DFT (r2SCAN) run on CsB3O5 (P2_12_12_1, no. 19) finished: Pugh ratio (K/G) = 2.34, longitudinal sound velocity = 3.77 km s⁻¹, shear wave velocity = 1.96 km s⁻¹, mean sound velocity vm = 2.20 km s⁻¹, θ_Debye = 274 K, lower limit of lattice thermal conductivity = 0.75 W/m·K